crystal & symmetry & system & method & result \\
\hline
(11$\bar{2}$0)-oriented plutonium(III) oxysulfide surface & P$\bar{3}$m1 & film thickness 7.6 Å & PBEsol+SOC & largest local spin magnetic moment μ$_{spin}$ 4.601 Bohr magnetons; maximum absolute site-resolved orbital moment m$_{orb}$ 2.344 Bohr magnetons \\
K2Al2SeS3 & P1 & - & PET-OMat-S (machine-learned potential) & ΔE$_{f}$ -1.26 eV atom⁻¹ \\